Simulation summary

formula; symmetry; method; density of states at the Fermi level with spin-orbit coupling [per eV per atom]
YAu3Al3; P21/m, monoclinic; r²SCAN; 0.36
Ba2SrSb2; P4/mbm, tetragonal; r2SCAN+rVV10; 0.08